DFT results

rhombohedral Ni9 Ti2 Zr1 in R3m
functional: r2SCAN meta-GGA
interband ε2 (0.5 eV): 14
interband ε2 (0.75 eV): 32
interband ε2 (1 eV): 38
interband ε2 (1.25 eV): 41
interband ε2 (1.5 eV): 45
interband ε2 (2 eV): 42

hexagonal Ag6 Al9 La2 in P6/mmm
functional: r2SCAN meta-GGA
interband ε2 (0.5 eV): 67
interband ε2 (0.75 eV): 54
interband ε2 (1 eV): 44
interband ε2 (1.25 eV): 34
interband ε2 (1.5 eV): 26
interband ε2 (2 eV): 23

orthorhombic Ca1 Cu1 Sn4 in Cmcm
functional: r2SCAN meta-GGA
interband ε2 (0.5 eV): 74
interband ε2 (0.75 eV): 50
interband ε2 (1 eV): 39
interband ε2 (1.25 eV): 34
interband ε2 (1.5 eV): 33
interband ε2 (2 eV): 27

BaAgZn in P63/mmc
functional: r2SCAN meta-GGA
interband ε2 (3 eV): 3.1
interband ε2 (5 eV): 3.4

hexagonal Pd3 Sc3 Zn2 in P6₃/mcm
functional: r2SCAN meta-GGA
interband ε2 (0.5 eV): 81
interband ε2 (0.75 eV): 68
interband ε2 (1 eV): 53
interband ε2 (1.25 eV): 34
interband ε2 (1.5 eV): 23
interband ε2 (2 eV): 12

hexagonal Ir1 Si1 Ti1 in P6̄2m
functional: r2SCAN meta-GGA
interband ε2 (3 eV): 18
interband ε2 (5 eV): 9.6

orthorhombic Al10 Co2 Sc1 in Cmcm
functional: r2SCAN meta-GGA
interband ε2 (0.5 eV): 77
interband ε2 (0.75 eV): 61
interband ε2 (1 eV): 52
interband ε2 (1.25 eV): 37
interband ε2 (1.5 eV): 38
interband ε2 (2 eV): 33

Ba2AgZn in P4/mmm
functional: r2SCAN meta-GGA
interband ε2 (0.5 eV): 29
interband ε2 (0.75 eV): 17
interband ε2 (1 eV): 12
interband ε2 (1.25 eV): 15
interband ε2 (1.5 eV): 9.7
interband ε2 (2 eV): 5.2

V5MoAl2 in P-4m2
functional: r2SCAN meta-GGA
interband ε2 (0.5 eV): 100
interband ε2 (0.75 eV): 57
interband ε2 (1 eV): 48
interband ε2 (1.25 eV): 39
interband ε2 (1.5 eV): 38
interband ε2 (2 eV): 30

monoclinic Au7 Zn5 in C2/m
functional: r2SCAN meta-GGA
interband ε2 (0.5 eV): 114
interband ε2 (0.75 eV): 75
interband ε2 (1 eV): 37
interband ε2 (1.25 eV): 18
interband ε2 (1.5 eV): 12
interband ε2 (2 eV): 12

orthorhombic Ga3 Ge2 Mg8 in Cmmm
functional: r2SCAN meta-GGA
interband ε2 (3 eV): 25
interband ε2 (5 eV): 3.8

monoclinic Hf1 In2 S3 in P2₁/m
functional: r2SCAN+rVV10
interband ε2 (3 eV): 11
interband ε2 (5 eV): 8.1